Calculated properties

Crystal, Space group, System, Method, Remark, Result
Li2FeMn3O8, "R3m, no. 160", -, DFT-PBEsol, doubtful, DOS near E_F (about ±0.4 eV) 0.314 states/eV per atom; spin polarisation in the vicinity of the Fermi level 11.20 %
CoCuRh4O8, "F-43m, no. 216", -2.25% [001] uniaxial strain, revPBE, doubtful, DOS near E_F (about ±0.4 eV) 0.404 states/eV per atom; spin polarisation in the vicinity of the Fermi level -27.10 %
Cu2PbZrS4, "Pm, no. 6", -, PET-OMat-S (machine-learned potential), -, volume 20.3 A^3/atom
KLaHf2O6, "P4/mmm, no. 123", -, PW91, -, calculated E_gap 3.39 eV